Calculated properties

formula & space group & system & experiment & functional & remark & result \\
\hline
InGa₃PSb₃ & P1, no. 1 & (010) surface plane, thickness t = 10.7 Å & - & SCAN+rVV10 & - & E_vac − E_CBM 4.13 eV \\
Ti₅AlSb₂ & C2/c, no. 15 & Ti_{Al} (q = 0) center, 32-atom host supercell & - & DFT (r2SCAN) & - & mean outward NN displacement Δr around the defect -0.019 Å; maximum host-atom displacement 0.038 Å \\
Zn₂STe & R3m, no. 160 & (11-20) surface plane, thickness t = 6.1 Å & - & SCAN & - & E_vac − E_CBM 3.58 eV \\
Tl5Te2Br & I4/mcm & neutral Tl vacancy (12-fold site), 32-atom cell & - & DFT (r2SCAN) & - & mean outward NN displacement Δr around the defect -0.033 Å; maximum host-atom displacement 0.162 Å \\
Sr₄Ag₃AuBi₄ & P-43m, no. 215 & - & - & AM05 & - & transverse acoustic velocity vT in polycrystalline form 1.617 km s⁻¹; Debye characteristic temperature from elastic data 173.1 K \\
TiSn₃S₄Se₄ & Pm, no. 6 & Bi_{Sn} center (site 3 of 3), 1 out of 6 & - & rVV10 & - & ΔE_sub 0.94 eV \\
Ca₃CrN₃ & Cmcm, no. 63 & (001) surface plane, thickness t = 7.5 Å & - & PET-OMat-S (machine-learned potential) & - & surface energy per unit area 0.59 J m-2 \\
NiAu5 & C2/m & (100) surface, 4.4 Å film & - & DFT-PBEsol & doubtful: the cell's symmetry or starting geometry may have kept it from a lower structure & electron work function 5.24 eV \\
Ta₃Mo & C2/m, no. 12 & (100) surface plane, thickness t = 4.6 Å & - & N12 & doubtful: it includes the strain energy of another functional's geometry & surface energy per unit area 2.87 J m-2 \\
Sr3Cu2Sn7 & P2/m & neutral Cu vacancy, 24-atom cell & - & r2SCAN+D3(BJ)-ATM+SOC & - & electronic DOS in a window of about ±0.4 eV centered on the Fermi energy 0.404 states/eV per atom \\
Y2Pt3ZnCd2 & Cm & - & - & DFT-PBEsol & - & volume per atom 19.6 Å^3/atom \\
Mg2RhSi & P63/mmc & (11-20) surface, 10.4 Å film & - & DFT-PBEsol & - & electron work function 4.26 eV \\
H4Mn2P2SO9 & P1 & middle pair & - & hybrid DFT (HSE06) & not the ground state; doubtful & calculated largest gap near EF 2.208 eV \\
Ni₄Au₂Si₇ & C2/m, no. 12 & (001) surface plane, thickness t = 14.9 Å & - & rMS-RPBEl & - & electronic DOS in a window of about ±0.2 eV centered on the Fermi energy 0.356 states/eV per atom \\
HfZrS₄ & C2/c, no. 15 & free-standing 2D crystal, layer count 2 & - & HISS+SOC & - & E_vac − E_CBM 5.08 eV \\
CdTe & P42/mnm & I substituting for Te, 1 in 16 & undoped CdTe (zincblende, F-43m): band gap 1.56 eV (300 K) & hybrid DFT (HSE06) & - & calculated largest gap near EF 1.537 eV; calculated energy gap between occupied and unoccupied states 0.000 eV \\
Ti₂Nb & I4/mmm, no. 139 & (001) surface plane, thickness t = 8.7 Å & - & DFT (r2SCAN) & - & surface energy per unit area 1.68 J m-2 \\
Pd₆Ag₅Sn & P2/m, no. 10 & - & - & DFT (r2SCAN) & - & electronic DOS in a window of about ±0.4 eV centered on the Fermi energy 0.262 states/eV per atom \\
WCo₅Al₄ & P4/mmm, no. 123 & - & - & PET-OMat-S (machine-learned potential) & - & softest optical mode frequency at q = 0 (negative if unstable) 83.94 cm⁻¹ \\
VSb₃Se₈ & R-3m, no. 166 & - & - & DFT (LDA) & - & magnetic moment per atom 0.08 μB/atom \\
Hf3Co2PtGe3 & Amm2 & - & - & SevenNet-l3i5 (machine-learned potential) & - & Debye characteristic temperature from elastic data 281.9 K \\
Sn₂GeS₂Se₄ & - & free-standing 2D crystal & - & HISS & - & calculated largest gap near EF 1.538 eV; calculated energy gap between occupied and unoccupied states 1.538 eV \\
ScTiPd2 & P4/mmm & neutral Pd vacancy, 32-atom cell, from the pure elements & - & DFT (LDA) & doubtful: it includes the strain energy of another functional's geometry & defect formation energy 2.35 eV \\
Sb₄STe₅ & - & Va_{Sb} (q = 0) center (next to 2 S and 4 Te) in a sheet, 40-atom host supercell & - & hybrid DFT (HSE06) & - & calculated largest gap near EF 0.866 eV; calculated energy gap between occupied and unoccupied states 0.000 eV \\